DFT results

α-KNO3 (Pnma) by HSEsol (remark: of the electrons alone, at long wavelengths) → refractive index n 1.43, optical birefringence 0.154; vs observed: refractive index = 1.335 (at 589 nm, lower of two listed indices), size of the birefringence = 0.17 (orthorhombic nitre, at 589 nm)